Computed values

According to transition-state theory on rev-vdW-DF2//r2SCAN+rVV10, the etch step (*Si)(*SiH)SiF2 + HF(g) + NH3(g) → (*Si)SiF3 + *SiH2 + NH3(g) (HF breaking the Si-Si chain bond, with NH3 as the proton's relay; once the site has reacted with 1 HF) on Si(110):H (1 H per top Si) (1.25 nm² cell) (remark: r2SCAN+rVV10 missed its lab check on barriers) has a log10 of the rate constant of crossing the barrier in s⁻¹ (from an intermediate, 25 °C) of 1.2, a log10 of the rate constant of crossing the barrier in s⁻¹ (from an intermediate, 250 °C) of 6.4 and a log10 of the rate constant of crossing the barrier in s⁻¹ (from an intermediate, 600 °C) of 9.3. At the transition-state theory on HSE06-D3(BJ)//r2SCAN+rVV10 level, the reaction O-Hf(OEt)3* + H2O → O-Hf(OH)(OEt)2* + EtOH (co-reactant's ligand exchange; following O-H* + Hf(OEt)4 → O-Hf(OEt)3* + EtOH; the grafted Hf is bonded to one O and one OH of the surface) on silanol-terminated SiO$_2$(101) in the α-cristobalite structure, α$_{OH}$ = 4.9 OH/nm² (single silanols only) (1.63 nm² cell) (remark: r2SCAN+rVV10 missed its lab check on barriers; the products lie above the transition state) shows a base-10 logarithm of the rate constant (s⁻¹) at 100 °C, with the adsorbed state as the initial state of 9.6, a base-10 logarithm of the rate constant (s⁻¹) at 200 °C, with the adsorbed state as the initial state of 10.2, a base-10 logarithm of the rate constant (s⁻¹) at 300 °C, with the adsorbed state as the initial state of 10.6 and a base-10 logarithm of the rate constant (s⁻¹) at 400 °C, with the adsorbed state as the initial state of 10.9.